| compound | symmetry | method | remark | energy of mixing from KHTe and KHS in the P1 structure [meV/atom] |
|---|---|---|---|---|
| K$_{2}$H$_{2}$TeS | Cm | RPA@r2SCAN | doubtful: it includes the strain energy of another functional's geometry | 8.525 |
| K$_{4}$H$_{4}$TeS$_{3}$ | P1 | rev-vdW-DF2 | doubtful: it includes the strain energy of another functional's geometry | 9.389 |